Relaxed structures from a DFT study of interstitial O near the interface of amorphous HfO2 on amorphous InGaZn4O7

They can include metastable forms and reference structures, such as a clean host or a free molecule. Learned potentials proposed many of the starting structures, and made any amorphous part.

A periodic cell (Ga11Hf40In11O158Zn44, charge +2), relaxed in r2SCAN:
264
Lattice="11 0 0 0 11 0 0 0 26.5684" pbc="T T T"
O 7.246 1.611 0.079
O 4.32 8.647 0.082
O 10.959 7.105 0.541
O 2.928 6.458 0.627
In 1.469 2.494 0.861
O 6.664 8.951 1.015
O 9.686 9.443 0.959
Zn 7.314 7.094 1.138
Zn 0.089 10.784 1.073
Zn 5.731 1.905 1.342
O 6.157 5.519 1.348
Zn 2.788 8.341 1.434
O 1.856 9.985 1.397
O 5.245 0.053 1.497
O 1.26 4.459 1.45
In 7.988 10.32 1.89
Zn 4.388 5.994 1.951
Zn 3.347 0.043 2.093
O 10.862 1.541 2.071
Zn 10.165 7.845 2.2
O 2.677 1.849 2.457
O 5.468 3.192 2.661
O 8.895 4.016 2.739
Zn 6.96 4.358 2.703
O 8.439 7.149 2.739
Zn 5.446 9.072 2.691
O 7.873 1.147 2.818
O 4.125 7.748 2.847
Ga 9.304 2.256 2.915
Zn 1.461 5.142 3.2
O 3.456 5.372 3.595
O 0.132 6.505 3.643
Zn 1.032 1.812 3.72
O 6.956 9.749 3.728
In 3.747 3.208 3.768
O 4.087 10.506 3.922
O 10.232 9.162 3.952
In 9.055 5.686 4.132
Zn 5.886 0.316 4.332
O 1.73 3.513 4.431
O 10.093 1.862 4.627
O 7.089 4.863 4.623
Ga 3.579 6.981 4.643
O 2.199 8.355 4.584
Ga 0.416 7.954 4.767
Zn 8.252 8.783 4.759
Zn 10.203 10.93 4.769
O 5.027 2.052 5.048
O 1.366 0.286 5.084
Ga 2.822 10.021 5.129
Zn 6.405 3.326 5.482
O 8.274 7.14 5.711
O 5.07 7.377 5.661
Zn 1.077 4.687 5.909
O 10.079 4.957 5.865
Zn 6.521 6.121 6.093
O 8.91 10.322 6.12
Zn 9.617 3.066 6.165
O 2.436 6.092 6.223
O 6.053 10.853 6.354
Ga 1.22 1.369 6.618
O 0.111 7.901 6.574
O 7.806 2.408 6.73
Zn 5.404 8.981 6.701
Zn 4.709 1.268 6.781
Ga 7.725 0.491 6.937
O 0.533 3.024 6.947
O 5.376 4.509 6.868
O 3.364 9.514 6.86
O 2.88 1.143 7.4
In 9.491 6.551 7.351
Zn 10.302 9.552 7.411
Zn 3.733 5.293 7.491
Zn 2.009 7.667 7.536
O 0.071 0.359 7.66
O 7.652 5.504 7.986
O 6.377 8.341 8.322
In 6.606 3.65 8.423
Ga 2.697 10.474 8.44
O 5.252 2.02 8.51
O 7.726 0.273 8.748
Zn 0.683 3.892 8.741
O 10.727 5.573 8.741
O 3.491 6.919 8.824
O 9.436 8.384 8.758
O 1.431 9.142 8.759
O 2.646 4.163 8.884
Zn 3.336 2.363 9.2
Ga 0.246 0.942 9.414
Zn 4.664 8.368 9.408
Zn 5.775 0.54 9.62
In 6.759 6.466 9.602
O 4.211 10.257 9.585
O 2.051 0.785 9.812
O 10.687 2.61 9.811
In 7.747 9.348 9.788
O 5.36 4.908 10.023
In 10.983 8.96 10.322
Zn 8.293 1.36 10.426
O 7.38 3.121 10.41
In 3.308 5.534 10.443
O 10.125 10.892 10.375
Ga 10.308 5.931 10.469
O 6.064 8.017 10.837
O 8.453 6.137 10.874
O 4.078 2.104 11.047
O 0.584 7.12 11.052
O 6.927 10.986 11.091
Zn 5.588 3.366 11.359
O 8.967 8.882 11.503
In 3.327 10.995 11.503
Zn 8.434 4.279 11.622
O 10.433 4.561 11.721
Zn 10.777 2.633 11.767
O 1.595 9.795 11.904
O 2.302 4.605 12.065
O 3.73 6.903 12.096
Zn 2.08 7.957 12.176
O 9.094 1.604 12.295
Zn 9.437 10.638 12.251
Zn 2.749 2.682 12.387
Zn 8.313 7.399 12.534
Ga 5.188 7.967 12.547
O 4.73 9.766 12.581
Zn 6.415 10.794 12.939
O 1.029 1.822 12.961
Zn 0.58 5.449 13.066
O 5.149 4.024 13.159
O 6.557 7.058 13.412
O 3.689 0.929 13.466
O 8.18 4.114 13.546
Zn 3.497 5.136 13.599
Zn 1.054 10.875 13.682
O 6.537 1.627 13.776
O 1.391 7.122 13.773
Ga 8.271 2.281 13.856
Zn 6.484 5.112 13.95
O 9.556 6.669 13.858
O 10.219 9.985 13.896
Zn 10.741 8.127 14.318
O 7.17 9.613 14.301
O 2.96 3.205 14.366
O 10.936 4.264 14.619
Zn 4.092 10.265 14.571
Hf 4.814 2.257 14.684
O 4.524 8.248 14.722
O 2.192 9.737 14.859
Hf 1.137 2.69 14.972
O 9.311 1.535 15.182
Hf 9.27 5.253 15.296
O 3.115 5.767 15.42
Hf 2.586 7.724 15.404
Hf 8.756 10.332 15.395
Hf 6.528 7.865 15.528
O 0.974 0.861 15.612
O 7.255 5.907 15.593
O 4.768 0.689 16.002
O 5.098 3.775 16.037
O 0.645 7.974 16.14
O 8.485 8.35 16.114
O 8.176 3.765 16.208
O 7.542 0.465 16.57
O 10.249 10.008 16.683
O 1.849 3.311 16.788
Hf 1.321 10.269 16.863
O 5.37 6.582 17.003
O 5.887 9.111 17.031
Hf 3.379 4.658 17.117
O 9.796 6.005 17.077
Hf 8.727 2.09 17.207
O 2.914 8.788 17.162
Hf 6.594 4.738 17.354
Hf 10.13 7.993 17.49
Hf 5.834 0.076 17.669
O 1.95 0.681 18.098
O 10.241 3.495 18.051
Hf 4.468 7.945 18.178
O 10.145 1.022 18.299
O 7.242 2.881 18.323
O 2.951 6.254 18.314
Hf 0.918 2.298 18.493
O 4.881 4.296 18.488
O 0.415 9.32 18.649
O 7.681 5.862 18.729
O 8.769 8.667 18.92
O 7.455 0.284 19.042
O 4.703 9.902 18.986
O 5.093 1.511 19.222
O 2.3 3.817 19.188
Hf 9.575 5.123 19.152
O 0.183 6.731 19.209
Hf 9.318 10.613 19.583
O 5.591 7.406 19.83
Hf 4.165 3.254 20.067
Hf 1.798 5.688 20.053
Hf 7.637 7.641 20.233
Hf 7.188 2.018 20.301
O 8.633 3.652 20.379
Hf 1.089 8.866 20.425
O 0.626 2.005 20.497
Hf 4.372 0.008 20.586
O 2.7 7.574 20.643
O 10.934 4.663 20.725
O 2.408 10.359 20.67
O 8.96 1.161 20.846
O 8.955 6.386 20.923
O 10.845 10.39 21.05
O 5.882 3.46 21.082
O 3.338 1.712 21.192
O 3.508 4.971 21.203
O 8.328 9.525 21.282
O 6.159 0.558 21.498
Hf 10.026 2.777 21.535
Hf 4.655 7.403 21.674
Hf 1.579 0.804 21.89
O 4.755 9.448 21.881
O 10.935 7.984 22.031
O 6.723 7.925 22.128
O 1.364 5.921 22.312
Hf 10.177 5.919 22.46
Hf 6.697 9.966 22.625
O 7.799 2.578 22.697
O 5.644 5.916 22.705
O 1.629 3.139 22.883
Hf 6.44 4.118 22.943
Hf 9.938 9.904 22.897
O 10.8 1.159 22.978
Hf 2.836 4.597 23.108
O 1.443 9.755 23.054
O 10.246 3.966 23.191
O 8.235 5.531 23.44
O 3.539 7.412 23.374
Hf 1.503 7.704 23.452
O 8.274 10.912 23.548
O 4.546 3.464 23.597
O 2.422 0.944 23.809
O 8.831 8.304 23.791
Hf 7.094 7.124 24.124
O 5.728 0.736 24.514
Hf 7.703 1.59 24.533
Hf 0.434 2.511 24.516
O 10.919 6.748 24.46
O 6.125 8.989 24.489
O 2.411 5.694 24.793
O 10.7 9.756 24.85
Hf 4.007 1.904 24.887
O 7.075 3.675 24.932
Zn 9.044 4.209 24.878
O 9.475 2.164 25.106
Hf 1.787 10.443 25.065
O 5.582 6.215 25.301
O 2.063 8.418 25.292
Hf 3.841 7.162 25.447
O 2.276 2.981 25.533
O 10.87 4.168 25.713
Hf 9.84 8.114 25.668
O 3.613 0.075 25.867
O 8.151 7.053 25.938
O 0.758 0.925 26.068
Hf 5.503 10.161 26.121
Zn 5.851 4.491 26.245
O 7.548 0.222 26.447
Hf 1.063 5.624 26.381
O 4.803 2.881 26.46

A periodic cell (Ga11Hf40In11O158Zn44), relaxed in r2SCAN:
264
Lattice="11 0 0 0 11 0 0 0 26.5684" pbc="T T T"
O 4.416 8.625 0.128
O 10.918 6.877 0.48
O 3.016 6.448 0.627
In 1.591 2.534 0.844
O 9.86 8.971 0.818
O 6.809 9.017 0.923
O 9.616 10.375 1.035
Zn 7.383 7.151 1.078
Zn 0.381 10.967 1.248
O 6.218 5.58 1.282
Zn 5.716 1.928 1.441
Zn 2.895 8.327 1.422
O 1.407 4.474 1.491
O 1.943 9.953 1.534
O 5.233 0.03 1.559
In 7.691 10.746 1.706
Zn 4.441 5.926 1.977
O 10.91 1.769 2.06
Zn 3.393 0.043 2.222
Zn 10.214 7.615 2.192
O 7.673 1.679 2.42
O 2.659 1.842 2.518
O 5.266 3.429 2.537
Zn 5.564 9.065 2.503
O 8.918 4.205 2.699
Zn 6.93 4.381 2.678
Ga 9.297 2.437 2.797
O 8.395 7.228 2.817
O 4.248 7.771 2.859
Zn 1.458 5.18 3.24
O 3.42 5.45 3.65
O 6.995 9.954 3.634
Zn 0.976 1.885 3.75
O 0.104 6.512 3.677
In 3.704 3.252 3.806
O 10.239 9.184 3.951
O 3.994 10.549 4.056
In 8.989 5.708 4.196
Zn 5.764 0.235 4.438
Zn 8.242 8.67 4.394
O 9.932 1.889 4.531
O 1.697 3.552 4.485
O 7.037 4.888 4.627
Ga 3.629 7.084 4.585
O 2.181 8.359 4.586
Zn 10.113 10.952 4.721
Ga 0.388 7.984 4.789
O 5.023 2.074 5.03
O 1.265 0.319 5.099
Ga 2.714 10.038 5.197
Zn 6.364 3.367 5.497
O 8.246 7.214 5.694
O 5.03 7.404 5.727
O 10.023 4.966 5.902
Zn 1.018 4.708 5.97
Zn 9.549 3.064 6.133
Zn 6.497 6.157 6.116
O 8.887 10.437 6.134
O 2.334 6.097 6.327
O 5.99 10.868 6.425
O 0.071 7.948 6.594
Ga 1.172 1.358 6.657
Zn 4.661 1.329 6.782
O 7.75 2.443 6.756
Zn 5.349 9.002 6.769
O 5.327 4.511 6.887
O 3.281 9.508 6.905
Ga 7.675 0.525 6.964
O 0.436 2.995 6.95
O 2.844 1.152 7.412
In 9.443 6.598 7.353
Zn 10.171 9.58 7.375
Zn 3.692 5.31 7.492
Zn 1.967 7.658 7.583
O 0.12 0.287 7.728
O 7.604 5.547 7.982
In 6.569 3.673 8.432
O 6.338 8.36 8.365
O 5.226 2.036 8.514
Ga 2.653 10.47 8.481
Zn 0.632 3.896 8.741
O 10.674 5.581 8.742
O 7.699 0.291 8.773
O 9.39 8.403 8.765
O 2.593 4.154 8.899
O 3.5 6.909 8.864
O 1.469 9.084 8.868
Zn 3.31 2.37 9.218
Ga 0.233 0.934 9.459
Zn 4.625 8.376 9.474
Zn 5.738 0.567 9.643
In 6.721 6.478 9.625
O 4.193 10.27 9.601
O 2.037 0.789 9.845
O 10.657 2.604 9.821
In 7.697 9.36 9.816
O 5.342 4.901 10.036
In 10.943 8.949 10.325
Zn 8.267 1.369 10.439
O 7.366 3.132 10.412
O 10.101 10.884 10.398
In 3.288 5.518 10.455
Ga 10.273 5.927 10.477
O 8.422 6.131 10.886
O 6.044 8.012 10.877
O 4.079 2.103 11.041
O 6.898 -0.001 11.109
O 0.535 7.115 11.086
Zn 5.576 3.361 11.368
O 8.933 8.874 11.508
In 3.323 10.991 11.534
Zn 8.408 4.278 11.642
O 10.409 4.557 11.725
Zn 10.759 2.636 11.782
O 1.581 9.797 11.924
O 2.278 4.598 12.072
O 3.71 6.892 12.105
Zn 2.067 7.96 12.177
O 9.076 1.605 12.301
Zn 9.405 10.635 12.255
Zn 2.739 2.674 12.39
Zn 8.296 7.394 12.557
Ga 5.159 7.954 12.601
O 4.705 9.747 12.591
O 1.017 1.822 12.961
Zn 6.374 10.784 12.954
Zn 0.563 5.454 13.065
O 5.137 4.016 13.162
O 6.547 7.018 13.421
O 3.702 0.946 13.456
O 8.175 4.105 13.562
Zn 3.48 5.13 13.603
Zn 1.046 10.864 13.686
O 6.537 1.621 13.784
O 1.393 7.117 13.777
Ga 8.269 2.276 13.878
O 9.555 6.66 13.872
O 10.213 9.969 13.874
Zn 6.475 5.08 13.983
Zn 10.747 8.12 14.327
O 7.171 9.58 14.271
O 2.946 3.214 14.384
O 10.934 4.265 14.621
Zn 4.076 10.267 14.6
Hf 4.799 2.24 14.67
O 4.523 8.204 14.708
O 2.187 9.719 14.872
Hf 1.133 2.689 14.976
O 9.332 1.524 15.179
Hf 9.282 5.249 15.331
O 3.114 5.755 15.427
Hf 2.584 7.711 15.418
Hf 8.747 10.318 15.365
Hf 6.516 7.836 15.525
O 0.988 0.85 15.59
O 7.271 5.885 15.608
O 4.759 0.687 16.009
O 5.108 3.766 16.026
O 8.475 8.336 16.102
O 8.202 3.743 16.218
O 0.651 7.94 16.151
O 7.528 0.468 16.512
O 10.249 9.992 16.618
O 1.84 3.305 16.797
Hf 1.313 10.271 16.856
O 5.387 6.57 17
O 5.879 9.103 16.994
Hf 3.393 4.627 17.106
O 9.822 6.014 17.108
Hf 8.735 2.053 17.223
O 2.905 8.772 17.182
Hf 6.611 4.709 17.368
Hf 10.105 8.019 17.459
Hf 5.848 0.07 17.649
O 1.958 0.684 18.074
O 10.258 3.502 18.051
Hf 4.476 7.92 18.179
O 10.172 1.02 18.28
O 7.254 2.868 18.327
O 2.982 6.222 18.296
Hf 0.918 2.292 18.503
O 4.895 4.266 18.485
O 0.333 9.381 18.637
O 7.695 5.807 18.729
O 8.751 8.659 18.9
O 7.519 0.298 18.973
O 4.735 9.874 18.953
O 5.093 1.482 19.184
O 2.327 3.787 19.203
Hf 9.579 5.098 19.169
O 0.286 6.817 19.286
Hf 9.376 10.592 19.555
O 5.645 7.408 19.808
Hf 4.2 3.215 20.069
Hf 1.852 5.658 20.064
Hf 7.225 1.978 20.304
Hf 7.669 7.672 20.274
O 8.666 3.626 20.376
Hf 1.085 8.765 20.359
O 0.641 1.974 20.504
Hf 4.361 10.962 20.543
O 2.768 7.559 20.593
O 2.4 10.304 20.57
O 10.961 4.653 20.719
O 8.998 1.107 20.834
O 8.995 6.395 20.915
O 10.886 10.326 21.047
O 5.913 3.405 21.082
O 3.347 1.66 21.184
O 3.589 4.979 21.173
O 8.352 9.507 21.268
O 6.176 0.507 21.402
Hf 10.03 2.723 21.558
Hf 4.694 7.353 21.643
Hf 1.592 0.711 21.847
O 4.724 9.431 21.858
O 0 7.964 22.03
O 6.709 7.968 22.135
O 1.444 5.914 22.27
Hf 10.239 5.873 22.442
O 5.747 5.86 22.615
O 7.857 2.505 22.652
Hf 6.6 10.022 22.682
Hf 9.896 9.841 22.839
O 10.838 1.121 22.943
O 1.716 3.196 22.911
Hf 6.553 4.042 22.95
O 1.641 9.716 23.024
Hf 2.945 4.615 23.107
O 10.308 3.923 23.192
O 8.272 5.444 23.407
O 3.614 7.359 23.355
Hf 1.583 7.686 23.432
O 4.628 3.444 23.583
O 8.283 10.837 23.572
O 8.872 8.182 23.699
O 2.356 0.977 23.806
Hf 7.107 7.044 24.047
O 5.71 0.582 24.195
O 0.007 6.629 24.385
Hf 0.538 2.437 24.491
O 6.086 8.886 24.494
Hf 7.765 1.489 24.637
O 10.759 9.631 24.741
Hf 4.064 1.864 24.815
O 2.506 5.688 24.789
Zn 9.14 4.119 24.881
O 7.176 3.552 24.958
Hf 1.822 10.402 25.022
O 9.549 2.068 25.091
O 5.603 6.102 25.213
O 2.124 8.379 25.294
O 2.403 2.97 25.537
Hf 3.941 7.168 25.453
Hf 9.891 7.945 25.531
O 10.988 4.059 25.736
O 3.671 0.019 25.774
O 8.172 6.953 25.858
Hf 5.571 10.186 26.024
O 0.879 0.902 26.078
Zn 5.928 4.423 26.246
O 7.193 0.487 26.32
O 5.035 2.665 26.353
Hf 1.171 5.541 26.367

A periodic cell (Ga11Hf40In11O158Zn44, charge -1, net moment 1 μB), relaxed in r2SCAN:
264
Lattice="11 0 0 0 11 0 0 0 26.5684" pbc="T T T"
O 4.366 8.467 0.25
O 10.894 7.072 0.484
O 2.911 6.389 0.642
O 7.894 1.725 0.858
In 1.387 2.443 0.873
O 9.739 9.419 0.88
Zn 0.201 10.689 1.096
Zn 7.261 7.091 1.18
O 6.126 5.498 1.279
O 5.232 0.106 1.446
Zn 5.92 1.896 1.352
O 6.624 8.909 1.421
O 1.193 4.415 1.488
O 1.917 9.905 1.496
In 7.974 10.488 1.491
Zn 2.828 8.258 1.559
O 10.771 1.447 1.974
Zn 4.362 5.887 1.978
Zn 3.389 0.033 2.145
Zn 10.181 7.809 2.162
O 2.577 1.781 2.46
Ga 9.065 2.11 2.549
O 5.412 3.159 2.648
O 8.8 3.911 2.663
Zn 6.886 4.358 2.678
O 8.47 7.045 2.763
O 4.113 7.604 2.947
Zn 5.44 8.95 2.977
Zn 1.452 5.078 3.247
O 8.084 0.575 3.261
O 3.435 5.255 3.617
O 0.122 6.472 3.638
Zn 0.861 1.75 3.728
In 3.696 3.082 3.756
O 10.16 9.116 3.902
O 4.126 10.428 3.933
In 9.101 5.499 4.111
Zn 8.272 8.404 4.296
O 1.688 3.436 4.441
O 6.647 9.348 4.439
Zn 5.927 0.224 4.459
O 10.014 1.897 4.489
Zn 9.571 10.973 4.502
O 7.099 4.807 4.601
O 2.171 8.321 4.553
Ga 3.534 6.885 4.689
Ga 0.381 7.965 4.748
O 1.488 0.336 5.047
O 5.018 1.992 5.055
Ga 2.806 9.986 5.13
Zn 6.363 3.299 5.466
O 8.309 7.044 5.679
O 4.992 7.232 5.786
Zn 1.095 4.597 5.925
O 10.115 4.896 5.871
Zn 9.629 2.986 6.063
Zn 6.543 6.052 6.064
O 2.401 6.047 6.205
Zn 5.969 8.884 6.315
O 8.958 10.495 6.251
O 6.053 10.925 6.509
Ga 1.257 1.304 6.59
O 0.122 7.918 6.569
Zn 4.689 1.284 6.831
O 7.803 2.465 6.765
O 5.389 4.453 6.875
O 3.139 9.484 6.888
Ga 7.72 0.575 7.021
O 0.499 2.924 6.96
In 9.525 6.534 7.311
Zn 10.257 9.562 7.343
Zn 3.784 5.338 7.437
O 2.895 1.194 7.473
Zn 2.056 7.74 7.486
O 0.341 0.179 7.756
O 7.694 5.477 7.981
O 6.489 8.356 8.19
In 6.644 3.64 8.414
Ga 2.61 10.472 8.458
O 5.282 2.045 8.556
Zn 0.687 3.874 8.71
O 10.736 5.566 8.739
O 3.568 6.899 8.748
O 7.759 0.324 8.826
O 9.46 8.385 8.755
O 2.639 4.175 8.877
O 1.564 9.002 8.978
Zn 4.704 8.441 9.088
Zn 3.342 2.375 9.2
Ga 0.275 0.931 9.449
In 6.767 6.482 9.525
O 4.21 10.269 9.548
Zn 5.754 0.527 9.627
O 10.687 2.6 9.796
In 7.763 9.365 9.757
O 2.065 0.788 9.889
O 5.375 4.943 10.029
In 10.973 8.937 10.32
O 7.377 3.155 10.438
In 3.32 5.563 10.394
O 10.152 10.881 10.4
Zn 8.243 1.385 10.475
Ga 10.289 5.929 10.453
O 6.076 8.064 10.686
O 8.437 6.16 10.86
O 4.077 2.134 11.056
O 6.9 10.993 11.123
O 0.514 7.106 11.158
Zn 5.567 3.398 11.341
O 8.942 8.898 11.495
In 3.346 10.986 11.505
Zn 8.411 4.317 11.627
Zn 10.763 2.647 11.747
O 10.408 4.566 11.718
O 2.293 4.65 12.045
O 1.6 9.819 11.974
O 3.733 6.919 12.053
Zn 2.1 7.986 12.18
Zn 9.428 10.649 12.236
O 9.088 1.624 12.303
Zn 2.726 2.712 12.35
Ga 5.222 7.976 12.353
Zn 8.31 7.414 12.519
O 4.71 9.72 12.573
O 1.017 1.854 12.951
Zn 0.588 5.509 13.016
Zn 6.351 10.811 12.953
O 5.14 4.051 13.156
O 6.519 7.103 13.354
O 3.734 0.924 13.464
O 8.17 4.157 13.555
Zn 3.481 5.156 13.59
Zn 1.065 10.89 13.678
O 6.538 1.652 13.791
Ga 8.259 2.322 13.848
O 1.414 7.163 13.796
Zn 6.459 5.155 13.936
O 9.545 6.729 13.867
O 10.205 10.014 13.887
Zn 10.771 8.169 14.315
O 7.13 9.643 14.313
O 2.939 3.224 14.35
O 10.923 4.322 14.607
Zn 4.079 10.277 14.608
Hf 4.791 2.26 14.666
O 4.494 8.28 14.841
Hf 1.117 2.729 14.941
O 2.176 9.765 14.917
O 9.304 1.585 15.174
Hf 9.265 5.308 15.292
O 3.105 5.785 15.419
Hf 8.735 10.372 15.367
Hf 2.584 7.748 15.458
Hf 6.472 7.908 15.51
O 0.965 0.904 15.594
O 7.234 5.955 15.562
O 4.772 0.734 16.038
O 5.069 3.797 16.022
O 8.456 8.404 16.111
O 8.183 3.821 16.215
O 0.637 8.02 16.171
O 7.548 0.5 16.568
O 10.229 10.066 16.642
O 1.809 3.355 16.771
Hf 1.302 10.312 16.857
O 5.367 6.593 17.034
O 5.89 9.13 17.049
Hf 3.373 4.664 17.102
O 9.822 6.09 17.069
Hf 8.722 2.131 17.195
O 2.89 8.816 17.239
Hf 6.58 4.757 17.346
Hf 10.066 8.102 17.448
Hf 5.85 0.1 17.677
O 1.945 0.738 18.066
O 10.219 3.587 18.07
Hf 4.472 7.962 18.211
O 10.138 1.098 18.284
O 7.198 2.848 18.29
O 2.95 6.261 18.303
Hf 0.899 2.338 18.472
O 4.869 4.291 18.486
O 7.694 5.803 18.67
O 0.301 9.43 18.669
O 8.736 8.69 18.94
O 4.739 9.91 19.002
O 7.472 0.273 19.051
Hf 9.6 5.257 19.104
O 5.097 1.51 19.228
O 2.289 3.838 19.172
O 0.221 6.84 19.277
Hf 9.371 10.645 19.561
O 5.641 7.484 19.874
Hf 4.149 3.256 20.064
Hf 1.828 5.702 20.061
O 8.651 3.617 20.22
Hf 7.183 2.008 20.291
Hf 7.649 7.807 20.383
Hf 1.059 8.828 20.398
O 0.668 2.011 20.472
O 2.397 10.35 20.535
Hf 4.36 0.012 20.579
O 2.747 7.607 20.595
O 10.914 4.687 20.692
O 8.995 1.16 20.833
O 8.903 6.409 20.941
O 5.84 3.443 21.093
O 10.886 10.404 21.068
O 3.325 1.697 21.186
O 3.508 4.981 21.168
O 8.388 9.58 21.304
O 6.148 0.589 21.519
Hf 10.072 2.792 21.521
Hf 4.667 7.515 21.704
Hf 1.584 0.734 21.827
O 10.91 8.028 22.034
O 4.647 9.547 21.982
O 7.998 2.943 22.239
O 6.667 8.138 22.216
O 1.346 5.968 22.28
Hf 10.177 5.933 22.468
O 5.768 5.954 22.564
O 10.832 1.19 22.908
O 1.695 3.265 22.945
Hf 6.466 4.141 22.937
Hf 9.782 10.039 22.851
Hf 6.515 10.202 22.924
O 1.693 9.72 22.971
Hf 2.902 4.714 23.116
O 10.294 3.987 23.161
O 3.493 7.185 23.321
O 8.248 5.565 23.518
Hf 1.465 7.729 23.451
O 8.235 0.143 23.564
O 4.564 3.504 23.606
O 2.354 1.011 23.777
O 8.687 8.464 23.835
Hf 7.05 7.158 24.106
O 5.769 0.655 24.378
O 10.848 6.777 24.41
Hf 0.543 2.462 24.487
O 5.761 8.809 24.529
O 10.784 9.677 24.678
O 7.168 3.451 24.84
Zn 9.106 4.096 24.801
Hf 4.044 1.893 24.864
O 2.377 5.666 24.853
O 9.55 2.071 25.032
Hf 1.839 10.423 24.974
Hf 7.76 1.395 25.232
O 5.552 6.051 25.177
O 2.165 8.41 25.258
Hf 3.861 7.121 25.453
O 2.365 2.883 25.627
Hf 9.774 8.17 25.639
O 10.942 4.087 25.696
O 3.647 10.996 25.757
O 0.795 0.834 26.032
O 8.051 7.173 25.956
O 7.437 10.545 26.053
Zn 5.934 4.412 26.192
Hf 5.443 10.029 26.241
O 5.087 2.681 26.335
Hf 1.05 5.586 26.431
